Crystal  Symmetry  Case  Functional  Result
BAl4As4Sb  Imm2  -  HSE06 hybrid DFT  computed min. direct gap 1.107 eV
BaRh$_2$Cu  R$\bar{3}$m, No. 166  -  r2SCAN+D3(BJ)  mean atomic volume 22.3 Å³ per atom
WGaO4F  P4/nmm, #129  -  EV93  orientationally averaged effective hole mass (harmonic average) 2.500 m_0
BrCl5Cs2Po  I4mm, tetragonal  (100)-plane biaxial strain: +2%  DFT-LDA  strain energy E$_s$ 2.510 meV atom⁻¹; mean biaxial stress (tension positive) 0.648 GPa